## reaction Ru(chd)* → Ru* + chd* on Ru(10-11), chd: 1,3-cyclohexadiene
harmonic transition-state theory on optB88-vdW//rev-vdW-DF2 results
remark: the same calculation in rev-vdW-DF2 missed its lab check on barriers; DFT didn't follow the whole path
log10 of the forward rate constant in s⁻¹ at 200 °C: -0.3
log10 of the forward rate constant in s⁻¹ at 300 °C: 2.0
log10 of the forward rate constant in s⁻¹ at 400 °C: 3.6
log10(k_rev/s⁻¹) at 300 °C, per site at unit coverages: 1.7

## reaction Mo(CH2CHCH2)* + H* → Mo* + CH3CHCH2* on Mo(111)
harmonic transition-state theory on r²SCAN+rVV10//rev-vdW-DF2 results
remark: the same calculation in rev-vdW-DF2 missed its lab check on barriers; the saddle is only one stage's, and another may be higher; DFT didn't follow the whole path; the saddle is mainly another motion than the bond's breaking
log10(kf/s⁻¹) at 200 °C, per site at unit coverages: -2.6
log10(kf/s⁻¹) at 300 °C, per site at unit coverages: 0.3
log10(kf/s⁻¹) at 400 °C, per site at unit coverages: 2.3
log10(k_rev/s⁻¹) at 300 °C, per site at unit coverages: 7.1